DFT results

Crystal & Symmetry & Case & Method & Remark & Result \\
\hline
Ti3TaMo8 & Immm & Pb substituting for Mo (next to 9 Mo, 2 Ta and 3 Ti), 1 in 24 & DFT-r2SCAN & - & density of states N(E) averaged over approximately EF ± 0.4 eV 0.718 states/eV per atom \\
Ti2Mo3Si4 & P21/c & Bi substituting for Si (next to 4 Mo, 1 Si and 4 Ti), 1 in 16 & HISS & - & density of states N(E) averaged over approximately EF ± 0.4 eV 0.427 states/eV per atom \\
V-Ir-Ni compound V2Ir9Ni & #123 & - & DFT-PBEsol & - & density of states N(E) averaged over approximately EF ± 0.4 eV 0.878 states/eV per atom \\
AlB2-type HfB2 & P6/mmm & - & OFR2 & - & density of states N(E) averaged over approximately EF ± 0.4 eV 0.097 states/eV per atom \\
Ag-Cu compound AgCu19 & #2 & Ni-on-Cu substitution (site 9 of 10), substituted fraction x = 1/38 & BLYP & - & density of states N(E) averaged over approximately EF ± 0.4 eV 0.297 states/eV per atom \\
gold bismuth antimonide AuBi2Sb & #166 & neutral Bi vacancy, periodic cell with 28 atoms & optB86b-vdW & - & density of states N(E) averaged over approximately EF ± 0.4 eV 0.497 states/eV per atom \\
Mo2GaC MAX phase & P63/mmc & Sn substituting for Ga, 1 in 8 & DFT-HSE06 & - & density of states N(E) averaged over approximately EF ± 0.4 eV 0.456 states/eV per atom \\
MgCo6Zn6 & C2/m & - & DFT (LDA) & - & density of states N(E) averaged over approximately EF ± 0.4 eV 0.899 states/eV per atom; spin polarization P close to the Fermi level -55.09 %; max. atomic spin moment ms 1.265 μ_B \\
Hf-Ir-In compound HfIr2In & #139 & neutral Ir on the Hf site, periodic cell with 32 atoms & DFT-HSE06 & - & density of states N(E) averaged over approximately EF ± 0.4 eV 0.199 states/eV per atom \\
6H-BaFeO3 & P63/mmc & - & DFT-r2SCAN & - & density of states N(E) averaged over approximately EF ± 0.4 eV 0.233 states/eV per atom; spin polarization P close to the Fermi level -90.77 %; max. atomic spin moment ms 3.766 μ_B \\
TaSiTe & #129 & - & N12 & - & density of states N(E) averaged over approximately EF ± 0.4 eV 0.448 states/eV per atom \\
PdCoO2 delafossite & - & Y-on-Pd substitution, substituted fraction x = 1/7 & r²SCAN+SOC & - & density of states N(E) averaged over approximately EF ± 0.4 eV 0.221 states/eV per atom \\
Ta4WSe10 & - & sheet & DFT-r2SCAN & - & density of states N(E) averaged over approximately EF ± 0.4 eV 0.413 states/eV per atom \\
Ge4Si11C & #8 & - & DFT (LDA) & - & density of states N(E) averaged over approximately EF ± 0.4 eV 0.077 states/eV per atom \\
NiAs-type PdTe & - & Cl-on-Te substitution, substituted fraction x = 1/24 & DFT-r2SCAN & doubtful & density of states N(E) averaged over approximately EF ± 0.4 eV 0.434 states/eV per atom \\
La-Ga-Sn compound La5Ga2Sn & #140 & neutral interstitial H atom, periodic cell with 32 atoms & DFT-HSE06 & - & density of states N(E) averaged over approximately EF ± 0.4 eV 0.726 states/eV per atom \\